Calculated properties

Crystal & System & Method & Remark & Length of the shortest adsorbate-to-surface C-Mo bond [Å] & Largest change in Hf-C bond length on adsorption [Å] & Largest change in C-H bond length on adsorption [Å] \\
\hline
HfCp2Me2 adsorbed on Mo(110), with half a layer of O in threefold hollows (2×1) & associative (non-dissociative) adsorption at 0.89 nm⁻² & r²SCAN+rVV10 & at best metastable, as a reacted form is lower in r2SCAN+rVV10 & 2.33 & 0.150 & 0.014 \\